Crystal & Symmetry & Case & Functional & Lowest optical phonon frequency at Γ (imaginary shown as negative) [cm-1] \\
\hline
NbB4 & Immm, No. 71 & - & PBEsol & 331.3 \\
Ag6Au2In & Immm, No. 71 & - & PBEsol & 72.73 \\
C12H16Cl4N2O6Pt & P-1, No. 2 & pressurized to 4 GPa & rVV10 & 56.21 \\
ZrTi2Ta6 & C2/m, No. 12 & - & PET-OMat-S (machine-learned potential) & 46.59 \\